Computed values

SiO2(101) (α-cristobalite, 4.9 single silanols/nm²), band of the bend of OH bonded to Al (the higher in wavenumber of 2 such; one mode per cell) at the reacting site before the step Al-O-H* + Hf(NMe2)4 → Al-O-Hf(NMe2)3* + HNMe2 (earlier: AlMe3 monomer binds at O-H and loses Me as CH4, then H2O replaces the grafted group's Me with OH, releasing CH4 (twice)), 1.6 nm² cell | DFT (PBEsol) (remark: such values missed their lab check in r2SCAN+rVV10; less sure, as it couples to atoms that were held) | harmonic vibrational frequency 692 1/cm
amorphous InGaZnO4 with 6.9 OH per nm², band of the bend of NH bonded to C and Si (mixed with the antisymmetric deformation of CH3 bonded to C; the higher in wavenumber of 2 such; one mode per cell) at the reacting site before the step O-H* + O-SiH2(NHtBu)* → (O)2SiH2* + tBuNH2 (earlier: SiH2(NHtBu)2 binds at O-H and loses NHtBu as tBuNH2), 1.2 nm² cell | r2SCAN+rVV10 (remark: such values missed their lab check in r2SCAN+rVV10; one small patch, and a learned potential made the glass) | harmonic vibrational frequency 1437 1/cm
(0001)-oriented β-Si3N4 with 6.0 NH2 and 6.0 NH surface species per nm², band of the Si-N stretch of NH2 bonded to Si (mixed with the motion of the slab's own bonds; rock of NH2 bonded to Si; 7 modes per cell) at the reacting site after the step N-MoF5* + NH3 → N-MoF4(NH2)* + HF (earlier: MoF6 binds at N-H and loses F as HF; one surface proton had also moved), 1.5 nm² cell | rev-vdW-DF2 (remark: such values missed their lab check in r2SCAN+rVV10; the product may have lower forms) | harmonic freq. (intensity-weighted avg.) 853 1/cm
a-HfO2 (6.7 OH/nm²), band of the bend of OH bonded to two Hf (mixed with the antisymmetric Hf-O stretch of OH bonded to two Hf; the 5th highest in wavenumber of 5 such; one mode per cell) at the reacting site before the step O-HfCl3* + H2O → O-HfCl2(OH)* + HCl (earlier: HfCl4 binds at O-H and loses Cl as HCl), 1.2 nm² cell | rev-vdW-DF2 (remark: such values missed their lab check in r2SCAN+rVV10; one small patch, and a learned potential made the glass) | harmonic vibrational frequency 587 1/cm